{"formula": "monoclinic Pt2AuZn6", "sg": "C2/m, no. 12", "case": "Al_Zn (next to 3 Au, 4 Pt and 5 Zn), on 1 of 24 sublattice sites", "xc": "r2SCAN", "electronic DOS in a window of about ±0.4 eV centered on the Fermi energy [states/eV per atom]": 0.254}
{"formula": "monoclinic Ge7Si", "sg": "Pm, no. 6", "case": "neutral V_Si (site 1 of 2), 32-atom simulation cell, Si-rich chemical potentials", "xc": "r²SCAN-L", "remark": "doubtful: it includes the strain energy of another functional's geometry", "formation energy E_f [eV]": 2.2}
{"formula": "tetragonal MgPd2Ag", "sg": "P4/mmm, no. 123", "case": "Au_Pd, on 1 of 16 sublattice sites", "xc": "r2SCAN", "remark": "doubtful: the average over energy may be far from the value at the Fermi level itself, and can even change the other way", "electronic DOS in a window of about ±0.4 eV centered on the Fermi energy [states/eV per atom]": 0.286}
{"formula": "HfCuGe2", "sg": "P4/nmm", "case": "(101) surface, 6.9 Å film", "xc": "r2SCAN", "mean nearest-neighbour (NN) spacing [Å]": 2.537, "vertical distance between the film's topmost and bottommost nuclei [Å]": 6.421, "min. internuclear distance [Å]": 2.350}